{"compound": "Ca2NI", "space_group": "No. 166", "system": "(11-20) slab, 7.5-Å-thick slab", "method": "DFT (PBEsol)", "E_surf [J/m2]": 0.61}
{"compound": "TiNbRu4Al2", "space_group": "No. 166", "system": "(10-10) slab, 3.8-Å-thick slab", "method": "DFT (PBE)", "E_surf [J/m2]": 2.65}
{"compound": "ScHfSi", "space_group": "No. 194", "system": "(11-20) slab, 9.3-Å-thick slab", "method": "RPBE", "remark": "doubtful: it includes the strain energy of another functional's geometry", "E_surf [J/m2]": 0.98}
{"compound": "MgMnN2", "space_group": "No. 122", "system": "(1 1 0) slab, 4.8-Å-thick slab", "method": "RPBE", "remark": "doubtful: it includes the strain energy of another functional's geometry", "E_surf [J/m2]": 1.20}
{"compound": "FeSi-type CoGe", "system": "(0 0 1) slab, 9.3-Å-thick slab", "method": "DFT-LDA", "E_surf [J/m2]": 1.70}
{"compound": "AuAg", "space_group": "R-3m", "system": "(10-10) surface, 5.9 Å film", "method": "DFT (PBE)", "E_surf [J/m2]": 0.85}
{"compound": "ScCu2N2Cl", "space_group": "P-6m2", "system": "(11-20) surface, 4.8 Å film", "method": "AM05", "remark": "doubtful: it includes the strain energy of another functional's geometry", "E_surf [J/m2]": 0.76}
{"compound": "PdGa2Al2Ge", "space_group": "No. 160", "system": "(11-20) slab, 6.4-Å-thick slab", "method": "MACE-MPA-0 (machine-learned potential)", "E_surf [J/m2]": 0.71}
{"compound": "PbFCl-type SrFCl", "system": "(1 0 0) slab, 4.2-Å-thick slab", "method": "vdW-DF2", "remark": "doubtful: it includes the strain energy of another functional's geometry", "E_surf [J/m2]": 0.45}
{"compound": "Ga2CO", "space_group": "No. 156", "system": "(11-20) slab, 8.3-Å-thick slab", "method": "PW91", "remark": "doubtful: it includes the strain energy of another functional's geometry", "E_surf [J/m2]": 1.18}
{"compound": "TiO2", "space_group": "No. 62", "system": "(0 0 1) slab, 9.0-Å-thick slab", "method": "SevenNet-l3i5 (machine-learned potential)", "remark": "doubtful", "E_surf [J/m2]": 0.75, "lab value": "TiO2 (rutile, P42/mnm): mean surface energy 2.2 J/m² (anhydrous surface)"}
{"compound": "PtBiTe", "space_group": "No. 198", "system": "(0 0 1) slab, 13.5-Å-thick slab", "method": "DFT (PBE)", "E_surf [J/m2]": 0.38}